rev-vdW-DF2 predicts that MoO2 adsorbed on Si-terminated tetragonal MoSi2(112) precovered with 16.9 Si per nm² (1.24 nm² cell) (remark: the surface itself rearranges; the layer rearranges into a lower form than its reference; the layer has a lower arrangement that the search missed) has a shortest bond from adsorbate Mo to surface Si of 2.41 Å, a shortest bond from adsorbate Mo to surface Mo of 3.15 Å, a shortest bond from adsorbate O to surface Si of 1.65 Å and a longest Mo-O bond length within the adsorbate of 2.41 Å.